DFT results

Crystal, System, Functional, Remark, "E_sol(Ga) per Ga, β-Ga2O3 absorbed, monoclinic ZrO2 expelled [eV per Ga]", ΔE_vac(doped) − ΔE_vac(undoped) with ΔE_vac taken as dopant-side face minus far face [eV]
a free-standing (-111) film of 6 cation layers cut from monoclinic (P21/c) ZrO2, "bare, doped with 2 Ga for Zr and 1 O vacancy per 44 Å² cell, dopants in the outermost cation layer", r²SCAN on r²SCAN+rVV10 geometries, not checked against measurements, 0.577, 0.27